First-principles data

PBE+D3(BJ) gives ordered TlGaSe$_{1.5}$Te$_{0.5}$ (space group P3m1) a volume of 29 Å³/atom.
MACE-MPA-0 (machine-learned potential) predicts that SrGa2Se4 (space group Cccm) has a volume of 28 Å³/atom.